{"compound": "CoSn₂", "space_group": "I4/mcm", "system": "Pb_Sn center, 1 out of 16", "method": "HSEsol", "density of electronic states g(E) within roughly 0.4 eV on either side of the Fermi level [states/eV per atom]": 0.317}
{"compound": "Hf₈Co₄Cu₃Rh", "space_group": "I4/mmm", "method": "PBEsol", "remark": "doubtful: the cells may be in different spin or electronic states, so their differences needn't come from the stated change", "density of electronic states g(E) within roughly 0.4 eV on either side of the Fermi level [states/eV per atom]": 0.894}
{"compound": "Ta₂Pt₉Al", "space_group": "P4/mmm", "method": "PBEsol", "density of electronic states g(E) within roughly 0.4 eV on either side of the Fermi level [states/eV per atom]": 0.644}
{"compound": "Ag₂SnSb", "space_group": "P2₁/m", "method": "HSE06", "density of electronic states g(E) within roughly 0.4 eV on either side of the Fermi level [states/eV per atom]": 0.314}
{"compound": "Au8Al3", "space_group": "R-3c", "method": "r²SCAN+SOC", "density of electronic states g(E) within roughly 0.4 eV on either side of the Fermi level [states/eV per atom]": 0.193}
{"compound": "TaSiC₂", "space_group": "P4̄m2", "system": "Nb_Ta center, 1 out of 8", "method": "LDA", "density of electronic states g(E) within roughly 0.4 eV on either side of the Fermi level [states/eV per atom]": 0.292}
{"compound": "Ni₂CuSn", "space_group": "P4/mmm", "method": "r²SCAN-L", "density of electronic states g(E) within roughly 0.4 eV on either side of the Fermi level [states/eV per atom]": 0.511}
{"compound": "Mg5Zn2In", "space_group": "Fmmm", "system": "neutral O interstitial, 32-atom cell", "method": "MS1", "density of electronic states g(E) within roughly 0.4 eV on either side of the Fermi level [states/eV per atom]": 0.365}